Simulation summary

InGeTe₃ in P3̄1m, (0001) face | band alignment in G0W0 (on r2SCAN's bands) | ionisation energy by G0W0: 6.05 eV | electron affinity by G0W0 at the most stable face: 4.90 eV